Computed values

transition-state theory on r2SCAN+rVV10 (no better than guessing on published processes) predicts that the initial uptake of tricarbonyl(trimethylenemethane)ruthenium after the inhibitor (tert-butyl)(dimethylamino)dimethylsilane (100 Pa; a layer with a one-molecule gap in each cell wherever it stays) on TiN(100) (bare) versus OH-terminated a-SiO₂ at 4.1 per nm² (under 10 Pa of precursor) (remark: this method missed its lab check on sticking probabilities; first steps on ideal surfaces, not a film's selectivity; one patch of a glass that a learned potential made; the limits are for a further step that takes 1 s or no time; the reference surface relaxed to a lower form; the slab has a lower form; this approach missed its lab check on selectivity; uptake on SiO2 is rough) has a lower limit of log10 of the uptake rate on TiN(100) over that on SiO2 (150 °C) of 11.4, a lower limit of log10 of the uptake rate on TiN(100) over that on SiO2 (250 °C) of 7.1, a upper limit of log10 of the uptake rate on TiN(100) over that on SiO2 (150 °C) of 13.8 and a upper limit of log10 of the uptake rate on TiN(100) over that on SiO2 (250 °C) of 15.0.